When Mg1 Nb2 O9 Pb1 Sr2 [P-3m1] is calculated with r²SCAN+rVV10 (remark: doubtful: the cell and its end members may not have kept one structure), the enthalpy of mixing ΔH_mix from the P-3m1 end members Sr3MgNb2O9 and Pb3MgNb2O9 is 1.354 meV/atom.
When Mg1 Nb2 O9 Pb2 Sr1 [P-3m1] is calculated with r²SCAN+rVV10 (remark: doubtful: the cell and its end members may not have kept one structure), the enthalpy of mixing ΔH_mix from the P-3m1 end members Sr3MgNb2O9 and Pb3MgNb2O9 is -2.026 meV/atom.